First-principles data

Crystal & Space group & Method & Lowest optical phonon frequency at Γ (imaginary shown as negative) [cm⁻¹] \\
\hline
KSrAs & P4/nmm & LDA & 19.34 \\
intermetallic ScFeMo$_{4}$ & C2/m, No. 12 & PET-OMat-S (machine-learned potential) & 117.3 \\
Ca$_{2}$CdAsBi & Cmc2$_{1}$, No. 36 & MACE-MPA-0 (machine-learned potential) & 41.31 \\
intermetallic PdCo$_{4}$ & C2/m, No. 12 & EAM (force field) & 121.2 \\
La4PtCu2Pd & Pmm2 & PET-OMat-S (machine-learned potential) & 28.35 \\
calcium bismuth sulfide CaBi$_{2}$S$_{4}$ & R$\bar{3}$m, No. 166 & rev-vdW-DF2 & 32.77 \\
intermetallic Ru$_{2}$CuAl$_{4}$ & I4/mmm, No. 139 & PET-OMat-S (machine-learned potential) & 101.8 \\
tin telluride SnTe$_{2}$ & P$\bar{3}$m1, No. 164 & rev-vdW-DF2 & 99.87 \\